First-principles data

| Compound | Space group | Method | Calculated electronic band gap [eV] |
|---|---|---|---|
| CaAg$_2$Ga | Pnma, #62 | r2SCAN meta-GGA | 0.00 |